With rev-vdW-DF2//r2SCAN+rVV10, we obtain for the reaction AlCl3 → AlCl2* + Cl* at a full inhibitor layer of aniline (bound by aniline → C6H6N* + ½ H2; 2.0 per nm²) on W(110) (clean surface) (1.48 nm² supercell) (remark: not checked against measurements) a transition-state energy (relative to the separated reactants) of -2.24 eV, an activation barrier (from the adsorbed state) of 0.27 eV and a reaction energy (from the separated reactants to the adsorbed products) of -2.65 eV.